Computed values

compound, functional, remark, result
CdF2(111) [Fm-3m]/HgF2(111) [Fm-3m] interface, r2SCAN+rVV10, -, interfacial work of separation 1.25 J m⁻²; smallest cross-interface atomic separation 2.28 Å; interfacial dipole -0.0679 eV
In(101) [I4/mmm]/BAs(111)B [F-43m] interface, r2SCAN+rVV10, this method failed a lab check: work of separation, interfacial work of separation 1.47 J m⁻²
Ag(100) [Fm-3m]/BaWO4(001) [I4_1/a] interface, r2SCAN+rVV10, this method failed a lab check: work of separation, interfacial work of separation 0.535 J m⁻²
"TiSb2(110) [I4/mcm]/NaI(100) [Fm-3m] interface, fit 2", r2SCAN+rVV10, this method failed a lab check: work of separation, interfacial work of separation 0.272 J m⁻²